Computed values

When MnSbTe3 (Pnma) is calculated with r²SCAN+rVV10, the DOS at the Fermi level (SOC included) is 0.26 per eV per atom. When Rb2ScPaSe4 (P2/m) is calculated with r²SCAN+rVV10, the DOS at the Fermi level (SOC included) is 0.46 per eV per atom.